Relaxed structures from a DFT study of AlH3(N(CH3)3) adsorbed on Al-terminated Al3Ta(110) precovered with 17.2 Al per nm²

They can include metastable forms and reference structures, such as a clean host or a free molecule. Learned potentials proposed many of the starting structures, and made any amorphous part.

A slab (Al91C3H12NTa18), relaxed in rev-vdW-DF2 with the first 48 atoms held:
125
Lattice="10.8783 0 0 -2.7196 12.8247 0 0 0 30" pbc="T T F"
Al 1.36 2.138 6
Al 4.079 2.138 6
Al 6.799 2.138 6
Al 9.518 2.138 6
Al -1.36 6.412 6
Al 1.36 6.412 6
Al 4.079 6.412 6
Al 6.799 6.412 6
Al -1.36 10.687 6
Al 1.36 10.687 6
Al 4.079 10.687 6
Al 6.799 10.687 6
Al 0 0 7.36
Ta 2.72 0 7.36
Al 5.439 0 7.36
Ta 8.159 0 7.36
Ta 0 4.275 7.36
Al 2.72 4.275 7.36
Ta 5.439 4.275 7.36
Al 8.159 4.275 7.36
Al 0 8.55 7.36
Ta 2.72 8.55 7.36
Al 5.439 8.55 7.36
Ta 8.159 8.55 7.36
Al 1.36 2.138 8.72
Al 4.079 2.138 8.72
Al 6.799 2.138 8.72
Al 9.518 2.138 8.72
Al -1.36 6.412 8.72
Al 1.36 6.412 8.72
Al 4.079 6.412 8.72
Al 6.799 6.412 8.72
Al -1.36 10.687 8.72
Al 1.36 10.687 8.72
Al 4.079 10.687 8.72
Al 6.799 10.687 8.72
Ta 0 0 10.079
Al 2.72 0 10.079
Ta 5.439 0 10.079
Al 8.159 0 10.079
Al 0 4.275 10.079
Ta 2.72 4.275 10.079
Al 5.439 4.275 10.079
Ta 8.159 4.275 10.079
Ta 0 8.55 10.079
Al 2.72 8.55 10.079
Ta 5.439 8.55 10.079
Al 8.159 8.55 10.079
Al 4.078 2.136 11.441
Al 6.8 2.137 11.436
Al 9.523 2.139 11.447
Al 1.362 6.407 11.438
Al 4.077 6.409 11.439
Al 6.796 6.406 11.437
Al 9.512 6.405 11.426
Al -1.363 10.692 11.436
Al 1.363 10.694 11.436
Al 4.077 10.691 11.443
Al 6.799 10.688 11.434
Al 1.357 2.136 11.456
Ta 8.167 0.006 12.735
Ta 5.437 4.267 12.73
Ta 8.15 8.545 12.719
Ta 0.001 4.287 12.8
Al -0.013 8.553 12.849
Ta 2.712 8.555 12.753
Ta 0.005 12.81 12.777
Al 5.45 0.019 12.938
Al 2.727 4.248 12.938
Al 8.152 4.257 12.932
Al 5.432 8.546 12.934
Al 0.001 0.013 12.96
Al 1.381 6.418 14.135
Al 9.504 6.434 14.113
Al 1.382 10.694 14.146
Al 6.805 10.687 14.143
Al 1.367 2.135 14.223
Al 4.083 2.127 14.18
Al 6.802 2.129 14.168
Al 9.529 2.15 14.198
Al 4.088 6.384 14.16
Al 6.794 6.388 14.16
Al -1.353 10.653 14.166
Al 4.093 10.719 14.173
Al 8.209 0.009 15.547
Al 5.436 4.251 15.548
Al 8.146 8.544 15.522
Al 0.053 8.544 15.562
Al 2.833 8.538 15.568
Al 0.055 12.791 15.64
Al 0.003 4.325 15.717
Al 5.494 8.532 15.837
Al 0.049 0.026 15.92
Al 2.738 4.251 15.897
Al 8.143 4.269 15.879
Al 2.78 12.786 15.941
Al 9.409 6.493 16.934
Al -1.33 10.594 16.926
Al 6.864 10.68 16.942
Al 1.381 2.144 17.026
Al 4.106 2.11 16.998
Al 6.813 2.132 17.005
Al 9.524 2.143 17.006
Al 4.119 6.387 16.953
Al 6.771 6.374 16.964
Al 1.472 6.493 16.971
Al 1.543 10.563 17.04
Al 4.204 10.702 16.974
Al 0.018 8.675 18.341
H -1.183 7.348 18.418
H 1.148 7.33 18.496
H 1.463 9.677 18.568
H 8.396 9.644 19.859
H -0.589 11.162 20.049
H 8.599 7.912 20.238
N -0.497 9.065 20.327
C 8.912 8.926 20.513
H 0.993 10.548 20.612
C -0.094 10.44 20.715
H -0.092 7.062 20.884
H 1.291 8.184 21.045
C 0.207 8.076 21.181
H 8.651 9.126 21.566
H -0.392 10.637 21.758
H -0.051 8.239 22.241

A slab (Al91C3H12NTa18), relaxed in rev-vdW-DF2 with the first 48 atoms held:
125
Lattice="10.8783 0 0 -2.7196 12.8247 0 0 0 30" pbc="T T F"
Al 1.36 2.138 6
Al 4.079 2.138 6
Al 6.799 2.138 6
Al 9.518 2.138 6
Al -1.36 6.412 6
Al 1.36 6.412 6
Al 4.079 6.412 6
Al 6.799 6.412 6
Al -1.36 10.687 6
Al 1.36 10.687 6
Al 4.079 10.687 6
Al 6.799 10.687 6
Al 0 0 7.36
Ta 2.72 0 7.36
Al 5.439 0 7.36
Ta 8.159 0 7.36
Ta 0 4.275 7.36
Al 2.72 4.275 7.36
Ta 5.439 4.275 7.36
Al 8.159 4.275 7.36
Al 0 8.55 7.36
Ta 2.72 8.55 7.36
Al 5.439 8.55 7.36
Ta 8.159 8.55 7.36
Al 1.36 2.138 8.72
Al 4.079 2.138 8.72
Al 6.799 2.138 8.72
Al 9.518 2.138 8.72
Al -1.36 6.412 8.72
Al 1.36 6.412 8.72
Al 4.079 6.412 8.72
Al 6.799 6.412 8.72
Al -1.36 10.687 8.72
Al 1.36 10.687 8.72
Al 4.079 10.687 8.72
Al 6.799 10.687 8.72
Ta 0 0 10.079
Al 2.72 0 10.079
Ta 5.439 0 10.079
Al 8.159 0 10.079
Al 0 4.275 10.079
Ta 2.72 4.275 10.079
Al 5.439 4.275 10.079
Ta 8.159 4.275 10.079
Ta 0 8.55 10.079
Al 2.72 8.55 10.079
Ta 5.439 8.55 10.079
Al 8.159 8.55 10.079
Al 1.353 2.13 11.426
Al 4.082 2.132 11.438
Al 6.796 2.134 11.439
Al 9.515 2.131 11.437
Al -1.36 6.413 11.434
Al 1.356 6.417 11.436
Al 4.082 6.42 11.436
Al 6.796 6.417 11.443
Al -1.355 10.689 11.447
Al 4.078 10.686 11.441
Al 6.8 10.687 11.436
Al 1.357 10.686 11.456
Ta -0.009 4.27 12.718
Ta 8.167 8.556 12.735
Ta 5.437 12.817 12.73
Ta 2.721 0.013 12.8
Al 2.707 4.278 12.849
Ta 5.431 4.281 12.753
Ta 2.724 8.536 12.777
Al 8.152 4.272 12.933
Al 5.449 8.57 12.938
Al 2.727 12.799 12.938
Al 8.151 12.807 12.932
Al 0.001 8.563 12.96
Al 4.1 2.143 14.136
Al 1.345 2.159 14.113
Al -1.354 6.412 14.143
Al 4.101 6.419 14.146
Al 6.806 2.111 14.16
Al 9.513 2.114 14.16
Al 1.366 6.378 14.164
Al 6.812 6.444 14.172
Al -1.35 10.701 14.198
Al 1.366 10.686 14.223
Al 4.083 10.678 14.18
Al 6.802 10.68 14.168
Al -0.014 4.27 15.521
Al 8.208 8.56 15.547
Al 5.435 12.802 15.548
Al 2.771 4.269 15.561
Al 5.551 4.265 15.568
Al 2.773 8.518 15.64
Al 2.721 0.052 15.717
Al 8.212 4.259 15.836
Al 5.499 8.514 15.942
Al 0.047 8.579 15.919
Al 2.737 12.805 15.898
Al 8.142 12.822 15.879
Al 1.251 2.222 16.936
Al 1.388 6.322 16.921
Al -1.295 6.407 16.941
Al 6.837 2.115 16.953
Al 9.49 2.102 16.964
Al 4.189 2.223 16.974
Al 4.261 6.291 17.038
Al 6.922 6.429 16.974
Al -1.356 10.696 17.006
Al 1.38 10.697 17.026
Al 4.105 10.662 16.998
Al 6.812 10.685 17.006
Al 2.733 4.408 18.34
H 1.534 3.081 18.419
H 3.865 3.065 18.5
H 4.179 5.412 18.57
H 0.21 5.339 19.842
H 2.057 6.911 20.009
H 0.458 3.621 20.259
N 2.21 4.821 20.319
C 0.745 4.649 20.511
H 3.66 6.35 20.569
C 2.578 6.214 20.682
H 2.668 2.841 20.912
H 4.022 4.001 21.048
C 2.941 3.867 21.19
H 0.48 4.866 21.559
H 2.282 6.419 21.724
H 2.681 4.043 22.247

A slab (Al91C3H12NTa18), relaxed in rev-vdW-DF2 with the first 48 atoms held:
125
Lattice="10.8783 0 0 -2.7196 12.8247 0 0 0 30" pbc="T T F"
Al 1.36 2.138 6
Al 4.079 2.138 6
Al 6.799 2.138 6
Al 9.518 2.138 6
Al -1.36 6.412 6
Al 1.36 6.412 6
Al 4.079 6.412 6
Al 6.799 6.412 6
Al -1.36 10.687 6
Al 1.36 10.687 6
Al 4.079 10.687 6
Al 6.799 10.687 6
Al 0 0 7.36
Ta 2.72 0 7.36
Al 5.439 0 7.36
Ta 8.159 0 7.36
Ta 0 4.275 7.36
Al 2.72 4.275 7.36
Ta 5.439 4.275 7.36
Al 8.159 4.275 7.36
Al 0 8.55 7.36
Ta 2.72 8.55 7.36
Al 5.439 8.55 7.36
Ta 8.159 8.55 7.36
Al 1.36 2.138 8.72
Al 4.079 2.138 8.72
Al 6.799 2.138 8.72
Al 9.518 2.138 8.72
Al -1.36 6.412 8.72
Al 1.36 6.412 8.72
Al 4.079 6.412 8.72
Al 6.799 6.412 8.72
Al -1.36 10.687 8.72
Al 1.36 10.687 8.72
Al 4.079 10.687 8.72
Al 6.799 10.687 8.72
Ta 0 0 10.079
Al 2.72 0 10.079
Ta 5.439 0 10.079
Al 8.159 0 10.079
Al 0 4.275 10.079
Ta 2.72 4.275 10.079
Al 5.439 4.275 10.079
Ta 8.159 4.275 10.079
Ta 0 8.55 10.079
Al 2.72 8.55 10.079
Ta 5.439 8.55 10.079
Al 8.159 8.55 10.079
Al 1.365 2.14 11.449
Al 6.796 2.135 11.433
Al 9.522 2.135 11.438
Al -1.36 6.411 11.442
Al 1.361 6.411 11.44
Al 4.075 6.41 11.435
Al 6.8 6.409 11.44
Al -1.354 10.681 11.44
Al 1.355 10.685 11.433
Al 4.079 10.686 11.428
Al 6.797 10.681 11.425
Al 4.075 2.14 11.452
Ta 0.012 4.271 12.741
Ta 5.427 4.271 12.735
Ta 5.44 12.815 12.702
Ta 8.158 8.543 12.754
Ta 2.709 8.552 12.771
Ta 0.005 12.822 12.78
Al 8.158 4.253 12.943
Al 5.434 8.516 12.936
Al -2.717 12.81 12.898
Al 2.725 12.823 12.895
Al 2.72 4.27 12.953
Al -0.007 8.518 12.979
Al 1.362 10.677 14.135
Al 4.089 10.676 14.129
Al 6.79 10.657 14.126
Al 1.37 2.139 14.187
Al 4.069 2.133 14.198
Al 6.796 2.098 14.155
Al 9.52 2.104 14.164
Al 1.359 6.381 14.169
Al 4.083 6.369 14.16
Al 6.805 6.365 14.173
Al 9.522 6.376 14.179
Al -1.365 10.655 14.17
Al 5.391 4.187 15.546
Al 5.437 12.757 15.519
Al 0.087 4.203 15.568
Al 2.776 8.371 15.608
Al 8.179 8.457 15.568
Al -0.011 12.728 15.576
Al 2.78 12.684 15.705
Al 8.094 12.714 15.693
Al 8.175 4.149 15.836
Al 5.483 8.355 15.898
Al 0.037 8.382 16.023
Al 2.746 3.773 16.324
Al -1.428 10.54 16.906
Al 1.493 10.53 16.946
Al 4.179 10.556 16.905
Al 6.781 10.593 16.918
Al 6.789 1.99 16.95
Al 9.484 2.006 16.956
Al 1.419 6.19 16.987
Al 4.081 6.184 16.976
Al 6.832 6.249 17.009
Al 9.532 6.253 17.015
Al 4.16 1.687 17.242
Al 1.236 1.752 17.181
Al -0.062 12.261 18.433
H 1.38 11.211 18.531
H 1.483 0.725 18.601
H 3.824 0.711 18.699
H -0.688 9.618 19.913
H 8.369 11.246 19.993
N -0.475 11.667 20.406
H 0.53 0.087 20.545
H 0.945 10.092 20.454
C -0.128 10.24 20.625
C -1.921 11.858 20.691
H 2.791 0.751 21.141
H 1.396 12.378 21.097
C 0.329 12.523 21.312
H -0.385 9.946 21.656
H -2.14 11.556 21.729
H 0.124 12.261 22.364

A slab (Al91C3H12NTa18), relaxed in rev-vdW-DF2 with the first 48 atoms held:
125
Lattice="10.8783 0 0 -2.7196 12.8247 0 0 0 30" pbc="T T F"
Al 1.36 2.138 6
Al 4.079 2.138 6
Al 6.799 2.138 6
Al 9.518 2.138 6
Al -1.36 6.412 6
Al 1.36 6.412 6
Al 4.079 6.412 6
Al 6.799 6.412 6
Al -1.36 10.687 6
Al 1.36 10.687 6
Al 4.079 10.687 6
Al 6.799 10.687 6
Al 0 0 7.36
Ta 2.72 0 7.36
Al 5.439 0 7.36
Ta 8.159 0 7.36
Ta 0 4.275 7.36
Al 2.72 4.275 7.36
Ta 5.439 4.275 7.36
Al 8.159 4.275 7.36
Al 0 8.55 7.36
Ta 2.72 8.55 7.36
Al 5.439 8.55 7.36
Ta 8.159 8.55 7.36
Al 1.36 2.138 8.72
Al 4.079 2.138 8.72
Al 6.799 2.138 8.72
Al 9.518 2.138 8.72
Al -1.36 6.412 8.72
Al 1.36 6.412 8.72
Al 4.079 6.412 8.72
Al 6.799 6.412 8.72
Al -1.36 10.687 8.72
Al 1.36 10.687 8.72
Al 4.079 10.687 8.72
Al 6.799 10.687 8.72
Ta 0 0 10.079
Al 2.72 0 10.079
Ta 5.439 0 10.079
Al 8.159 0 10.079
Al 0 4.275 10.079
Ta 2.72 4.275 10.079
Al 5.439 4.275 10.079
Ta 8.159 4.275 10.079
Ta 0 8.55 10.079
Al 2.72 8.55 10.079
Ta 5.439 8.55 10.079
Al 8.159 8.55 10.079
Al 1.357 2.135 11.436
Al 4.082 2.139 11.448
Al 9.515 2.134 11.445
Al -1.358 6.405 11.436
Al 1.361 6.409 11.439
Al 4.077 6.407 11.436
Al 6.806 6.405 11.427
Al -1.359 10.689 11.434
Al 1.363 10.691 11.443
Al 4.076 10.694 11.438
Al 6.801 10.692 11.433
Al 6.796 2.139 11.452
Ta 2.716 0.006 12.735
Ta -0.002 4.266 12.732
Ta 8.168 8.549 12.716
Ta 5.439 4.289 12.798
Ta 2.728 8.552 12.755
Al 5.453 8.555 12.847
Ta 5.427 12.811 12.778
Al 10.876 0.003 12.945
Al 2.712 4.254 12.932
Al 8.165 4.253 12.94
Al 0.008 8.546 12.932
Al 5.428 0.031 12.954
Al 4.058 6.415 14.131
Al 6.814 6.438 14.116
Al -1.364 10.686 14.15
Al 4.055 10.693 14.15
Al 1.353 2.137 14.163
Al 4.077 2.144 14.204
Al 6.789 2.14 14.212
Al 9.507 2.124 14.192
Al 1.351 6.388 14.165
Al 9.522 6.39 14.152
Al 1.346 10.723 14.168
Al 6.792 10.653 14.162
Al 2.684 0.011 15.547
Al -0.012 4.267 15.55
Al 8.166 8.53 15.521
Al 5.383 8.539 15.561
Al 2.606 8.558 15.57
Al 5.38 12.791 15.641
Al 5.434 4.311 15.71
Al -0.056 8.547 15.828
Al 8.164 4.244 15.896
Al 2.694 4.288 15.878
Al 8.118 12.823 15.876
Al 5.383 0.004 15.988
Al 6.891 6.476 16.934
Al 6.777 10.579 16.923
Al 1.341 2.14 16.994
Al 6.783 2.129 17.015
Al 9.51 2.12 17.014
Al 4.049 2.166 17.018
Al -1.345 6.375 16.951
Al 1.307 6.41 16.959
Al 3.958 6.513 16.978
Al 3.907 10.589 17.029
Al -1.416 10.679 16.956
Al 1.246 10.719 16.968
Al 5.409 8.681 18.341
H 6.614 7.361 18.405
H 4.277 7.341 18.513
H 3.974 9.698 18.559
H 7.935 9.583 19.853
H 6.103 11.177 20.007
H 7.665 7.87 20.274
N 5.927 9.091 20.322
C 7.389 8.902 20.521
H 4.492 10.636 20.562
C 5.573 10.489 20.679
H 5.443 7.117 20.92
H 4.103 8.293 21.045
C 5.181 8.148 21.192
H 7.652 9.119 21.57
H 5.867 10.693 21.722
H 5.437 8.325 22.251

A slab (Al91C3H12NTa18), relaxed in rev-vdW-DF2 with the first 48 atoms held:
125
Lattice="10.8783 0 0 -2.7196 12.8247 0 0 0 30" pbc="T T F"
Al 1.36 2.138 6
Al 4.079 2.138 6
Al 6.799 2.138 6
Al 9.518 2.138 6
Al -1.36 6.412 6
Al 1.36 6.412 6
Al 4.079 6.412 6
Al 6.799 6.412 6
Al -1.36 10.687 6
Al 1.36 10.687 6
Al 4.079 10.687 6
Al 6.799 10.687 6
Al 0 0 7.36
Ta 2.72 0 7.36
Al 5.439 0 7.36
Ta 8.159 0 7.36
Ta 0 4.275 7.36
Al 2.72 4.275 7.36
Ta 5.439 4.275 7.36
Al 8.159 4.275 7.36
Al 0 8.55 7.36
Ta 2.72 8.55 7.36
Al 5.439 8.55 7.36
Ta 8.159 8.55 7.36
Al 1.36 2.138 8.72
Al 4.079 2.138 8.72
Al 6.799 2.138 8.72
Al 9.518 2.138 8.72
Al -1.36 6.412 8.72
Al 1.36 6.412 8.72
Al 4.079 6.412 8.72
Al 6.799 6.412 8.72
Al -1.36 10.687 8.72
Al 1.36 10.687 8.72
Al 4.079 10.687 8.72
Al 6.799 10.687 8.72
Ta 0 0 10.079
Al 2.72 0 10.079
Ta 5.439 0 10.079
Al 8.159 0 10.079
Al 0 4.275 10.079
Ta 2.72 4.275 10.079
Al 5.439 4.275 10.079
Ta 8.159 4.275 10.079
Ta 0 8.55 10.079
Al 2.72 8.55 10.079
Ta 5.439 8.55 10.079
Al 8.159 8.55 10.079
Al 1.364 2.141 11.439
Al 4.083 2.134 11.444
Al 6.795 2.135 11.444
Al 9.514 2.141 11.441
Al -1.36 6.415 11.434
Al 1.36 6.413 11.434
Al 4.082 6.41 11.441
Al 6.797 6.413 11.442
Al -1.361 10.689 11.439
Al 1.363 10.688 11.432
Al 4.077 10.687 11.434
Al 6.799 10.689 11.44
Ta 0 4.284 12.723
Ta 2.72 8.542 12.735
Ta 8.158 8.556 12.739
Ta 0.014 12.822 12.736
Ta 5.423 12.821 12.74
Ta 5.44 4.277 12.771
Al 0 0.019 12.944
Al 2.719 4.279 12.928
Al 8.159 4.282 12.928
Al 0.001 8.568 12.933
Al 5.438 8.563 12.939
Al 2.718 12.818 12.956
Al 4.094 2.124 14.173
Al 6.786 2.125 14.168
Al 1.367 2.164 14.166
Al 9.511 2.165 14.171
Al -1.354 6.436 14.153
Al 1.355 6.433 14.156
Al 4.078 6.431 14.174
Al 6.801 6.433 14.175
Al -1.358 10.704 14.171
Al 1.36 10.69 14.153
Al 4.074 10.691 14.158
Al 6.8 10.705 14.17
Al 0.007 4.307 15.536
Al 2.793 0.032 15.553
Al 8.077 0.036 15.561
Al 5.443 4.333 15.608
Al 2.714 8.606 15.558
Al 8.163 8.583 15.559
Al -0.001 0.052 15.827
Al 2.688 4.402 15.801
Al 8.201 4.38 15.797
Al -0.004 8.613 15.855
Al 5.441 8.63 15.862
Al 5.431 0.277 16.384
Al 1.341 2.218 16.941
Al 9.548 2.211 16.945
Al 3.973 2.393 17.048
Al 6.912 2.375 17.047
Al -1.348 6.473 16.988
Al 1.349 6.488 16.988
Al 4.082 6.513 16.977
Al 6.803 6.5 16.975
Al -1.362 10.752 16.991
Al 1.366 10.753 16.971
Al 4.065 10.76 16.977
Al 6.8 10.761 16.997
H 6.829 2.88 18.862
H 4.087 2.969 18.851
Al 5.434 2.241 19.474
H 6.439 5.085 20.015
H 4.658 5.157 20.003
H 5.385 0.839 20.223
C 5.537 4.943 20.626
N 5.478 3.54 21.105
H 7.575 3.378 21.301
H 3.372 3.55 21.28
H 5.56 5.639 21.482
C 6.677 3.232 21.916
C 4.249 3.331 21.904
H 6.634 2.186 22.248
H 4.204 2.285 22.235
H 6.728 3.896 22.796
H 4.245 3.996 22.784

A slab (Al90Ta18), relaxed in rev-vdW-DF2 with the first 48 atoms held:
108
Lattice="10.8783 0 0 -2.7196 12.8247 0 0 0 30" pbc="T T F"
Al 1.36 2.138 6
Al 4.079 2.138 6
Al 6.799 2.138 6
Al 9.518 2.138 6
Al -1.36 6.412 6
Al 1.36 6.412 6
Al 4.079 6.412 6
Al 6.799 6.412 6
Al -1.36 10.687 6
Al 1.36 10.687 6
Al 4.079 10.687 6
Al 6.799 10.687 6
Al 0 0 7.36
Ta 2.72 0 7.36
Al 5.439 0 7.36
Ta 8.159 0 7.36
Ta 0 4.275 7.36
Al 2.72 4.275 7.36
Ta 5.439 4.275 7.36
Al 8.159 4.275 7.36
Al 0 8.55 7.36
Ta 2.72 8.55 7.36
Al 5.439 8.55 7.36
Ta 8.159 8.55 7.36
Al 1.36 2.138 8.72
Al 4.079 2.138 8.72
Al 6.799 2.138 8.72
Al 9.518 2.138 8.72
Al -1.36 6.412 8.72
Al 1.36 6.412 8.72
Al 4.079 6.412 8.72
Al 6.799 6.412 8.72
Al -1.36 10.687 8.72
Al 1.36 10.687 8.72
Al 4.079 10.687 8.72
Al 6.799 10.687 8.72
Ta 0 0 10.079
Al 2.72 0 10.079
Ta 5.439 0 10.079
Al 8.159 0 10.079
Al 0 4.275 10.079
Ta 2.72 4.275 10.079
Al 5.439 4.275 10.079
Ta 8.159 4.275 10.079
Ta 0 8.55 10.079
Al 2.72 8.55 10.079
Ta 5.439 8.55 10.079
Al 8.159 8.55 10.079
Al 1.36 2.137 11.438
Al 4.079 2.137 11.44
Al 6.799 2.137 11.439
Al 9.518 2.138 11.44
Al -1.36 6.412 11.438
Al 1.36 6.412 11.439
Al 4.079 6.412 11.438
Al 6.799 6.412 11.44
Al -1.36 10.687 11.439
Al 1.36 10.687 11.438
Al 4.079 10.687 11.439
Al 6.799 10.687 11.439
Ta 2.719 0 12.735
Ta 8.159 0 12.735
Ta 0 4.275 12.735
Ta 5.439 4.274 12.735
Ta 2.719 8.55 12.735
Ta 8.159 8.55 12.735
Al 0 0.001 12.942
Al 5.439 0 12.942
Al 2.72 4.273 12.942
Al 8.158 4.273 12.942
Al 0 8.55 12.942
Al 5.439 8.55 12.942
Al 1.359 2.137 14.168
Al 4.079 2.138 14.172
Al 6.798 2.137 14.168
Al 9.518 2.137 14.171
Al -1.361 6.412 14.165
Al 1.36 6.412 14.169
Al 4.079 6.412 14.166
Al 6.799 6.412 14.169
Al -1.36 10.688 14.169
Al 1.36 10.687 14.166
Al 4.079 10.687 14.168
Al 6.799 10.687 14.166
Al 2.719 0.003 15.556
Al 8.158 0.001 15.556
Al 0 4.274 15.556
Al 5.439 4.275 15.556
Al 2.72 8.551 15.557
Al 8.159 8.551 15.557
Al 5.439 0.003 15.871
Al 10.877 0 15.871
Al 2.719 4.274 15.871
Al 8.158 4.274 15.871
Al 5.439 8.55 15.87
Al 0 8.552 15.875
Al 1.359 2.137 16.99
Al 4.079 2.138 16.993
Al 6.798 2.138 16.991
Al 9.518 2.138 16.991
Al -1.36 6.412 16.985
Al 1.36 6.412 16.986
Al 4.08 6.412 16.987
Al 6.799 6.412 16.989
Al -1.36 10.69 16.989
Al 1.36 10.69 16.986
Al 4.08 10.689 16.988
Al 6.799 10.687 16.988
